Computed values

According to r²SCAN on HSE06 geometries, S on C's site next to interstitial C in 4H-SiC (space group P63mc) (4H polytype, charge +1, spin 1/2, on the hexagonal site of C, about C1 symmetry, nucleus: Si with 4 C at 1.86 to 1.89 Å, 2.25 Å from the atom with the most spin) (remark: the isotropic part lacks core polarization) has a Fermi-contact hyperfine coupling a for silicon-29 of -26.2 MHz and a ²⁹Si dipolar hyperfine coupling T (A∥ = a_iso + 2T) of -2.23 MHz. At the HSE06 level, Ga on Si's site next to interstitial Mn in diamond cubic Si (space group Fd-3m) (charge +1, spin 5/2, about C3v symmetry, nucleus: Si with 3 Si at 2.35 to 2.40 Å, 1 Ga at 2.49 Å and 1 Mn at 2.71 Å, 2.71 Å from the atom with the most spin, mean of 3 alike) (remark: the isotropic part lacks core polarization) shows a Fermi-contact hyperfine coupling a for silicon-29 of -5.45 MHz and a ²⁹Si dipolar hyperfine coupling T (A∥ = a_iso + 2T) of -1.58 MHz.